DFT results

Si dangling bond (backed by two C and one O) with added H near the interface of SiO2 on 3C-SiC(001), 0.8 Å into the 3C-SiC from interface 1 | HSE (remark: one site in one model) | net spin magnetic moment in charge state 0 0.00 μB